First-principles data

| Crystal | System | Method | Remark | Result |
|---|---|---|---|---|
| CsCl-structure RuAl(110) / 7-plane Ti-terminated rock-salt TiN(111) / CsCl-structure RuAl(110) | lowest layer named first, shared in-plane supercell holding 6:10:6 surface cells, peak strain 1.6%, angle between close-packed rows across the lower interface 19°, across the upper 19° | r2SCAN | an idealized interface | net Bader charge per area of the lower RuAl -6.3 e/nm²; net Bader charge per area of the TiN 12.5 e/nm²; net Bader charge per area of the upper RuAl -6.3 e/nm² |
| the CsCl-type RuAl(110) / MnP-type NiSi(010) junction | listed from the bottom up, matched at 9:4 surface cells, strained by up to 2%, each crystal's close-packed rows turned from the last one's by 9° | r2SCAN | an idealized interface; a lower structure may exist | net Bader charge per area of the lower RuAl -0.3 e/nm²; net Bader charge per area of the upper NiSi 0.3 e/nm² |
| CsCl-type RuAl(110) / 4 atomic planes of hcp Ru(0001) / CsCl-type RuAl(110) junction | bottom-up, matched 5:10:5 in-plane cells, ≤ 3.2% lattice strain, aligned close-packed directions | r2SCAN | an idealized interface | net Bader charge per area of the lower RuAl 3.2 e/nm²; net Bader charge per area of the Ru -6.4 e/nm²; net Bader charge per area of the upper RuAl 3.2 e/nm² |